BEEF-vdW run on C14 TaV2, (10-10) surface, thickness t = 4.4 Å (remark: doubtful: it includes the strain energy of another functional's geometry) finished: surface energy per unit area = 2.9 J m⁻²
r2SCAN+rVV10 run on monoclinic CoPtNiAl (Cm), point defect Fe_Al, on 1 of 9 sublattice sites finished: density of states within about 0.4 eV of the Fermi energy = 0.781 states/eV per atom, spin polarization ratio near the Fermi energy = -47.16 %, total spin moment ms of the cell = 24.8 μ_B, largest on-site spin moment = 2.874 μ_B
DFT (LDA) run on Hf3Zr2S4Se6, isolated sheet finished: theoretical widest DOS gap near the Fermi level EF = 0.643 eV, theoretical highest occupied to lowest unoccupied eigenvalue gap = 0.643 eV
DFT (PBEsol) run on trigonal Sr2CaAg3 (P-3m1), (10-10) surface, thickness t = 13.9 Å finished: density of states within about 0.2 eV of the Fermi energy = 0.796 states/eV per atom
GAM run on tetragonal InSb (P42/mnm) finished: theoretical electronic band gap = 0.0 eV; vs expt.: InSb (sphalerite, F-43m): band gap 0.17 eV (300 K, direct)
DFT (r2SCAN) run on Mg14GaSn (P4/mmm) finished: unit-cell parameter a = 6.277 Å, lattice constant c = 8.925 Å
DFT (r2SCAN) run on Li3MgAl4 (P-4m2), neutral Mg vacancy, 32-atom cell (remark: doubtful) finished: density of states within about 0.4 eV of the Fermi energy = 0.232 states/eV per atom
PET-OMat-S (machine-learned potential) run on monoclinic Y3Mn2Ge7 (P2/m), point defect Vac_Ge^{0} (site 2 of 4), 24-atom supercell, elemental reference states finished: energy of formation = 2.0 eV
DFT (PBEsol) run on orthorhombic Cu2InAlS4 (Fmm2) finished: median photon energy hν for optical transitions = 4.864 eV
PET-OMat-S (machine-learned potential) run on orthorhombic Ba2Au2Sn (Immm), (010) surface, thickness t = 6.4 Å finished: surface energy per unit area = 0.3 J m⁻²
DFT (r2SCAN) run on tetragonal Ba2Ag2CoO2Se2 (I4/mmm), (100) surface, thickness t = 6.0 Å finished: surface energy per unit area = 0.9 J m⁻²
PET-MAD-S 1.6 (machine-learned potential) run on trigonal Cs3F2Cl (P-3m1) finished: E_f = -2.7 eV atom⁻¹
DFT (PBEsol) run on stannite Cu2HgSnTe4, point defect Re_Hg, on 1 of 4 sublattice sites (remark: doubtful: it includes the strain energy of another functional's geometry) finished: substitution energy = 3.1 eV
hybrid DFT (HSE06) run on tetragonal Mg2Cd3Te5 (I-4m2) finished: volume per atom = 35 A^3/atom
TM run on rhombohedral Ti3InS6 (R-3), (11-20) surface, thickness t = 11.6 Å finished: density of states within about 0.2 eV of the Fermi energy = 0.399 states/eV per atom
DFT (r2SCAN) run on tetragonal Mg3Sc4Cu (P4/mmm), (110) surface, thickness t = 6.9 Å finished: ⟨dNN⟩ = 2.929 Å, film thickness t from the outermost nuclear positions = 4.571 Å, shortest nearest-neighbor distance = 2.625 Å
DFT (r2SCAN) run on Fe8N (I4/mmm), (101) surface, 8.3 Å film finished: theoretical electronic band gap = 0.0 eV
DFT (PBEsol) run on LaPdGeP (P4/nmm) finished: theoretical electronic band gap = 0.0 eV
optPBE-vdW run on orthorhombic Ti5Ir6Zn (Immm), (001) surface, thickness t = 18.5 Å finished: theoretical electronic band gap = 0.0 eV
PBEsol+DMFT run on orthorhombic TiCo5 (Cmmm), (100) surface, thickness t = 3.5 Å finished: largest screened d-shell local moment in the paramagnetic phase = 1.232 μ_B, maximum equal-time d-shell moment = 1.721 μ_B, quasiparticle mass renormalization = 3.999
DFT (PBEsol) run on monoclinic Ba2SrReO6 (C2/m) finished: density of states within about 0.4 eV of the Fermi energy = 0.500 states/eV per atom
DFT (r2SCAN) run on monoclinic Li3H3N2 (Pm), point defect S_N (4-fold site), on 1 of 8 sublattice sites (remark: doubtful) finished: substitution energy = -0.5 eV
hybrid DFT (HSE06) run on In5P2Sb3, (010)-cut slab, thickness ≈ 9 Å, indices referred to the ordered cell, Al substituted for the outermost In finished: WF = 4.6 eV
DFT (PBEsol) run on tetragonal Cs2AgF4, (100) surface, thickness t = 11.1 Å finished: density of states within about 0.2 eV of the Fermi energy = 0.432 states/eV per atom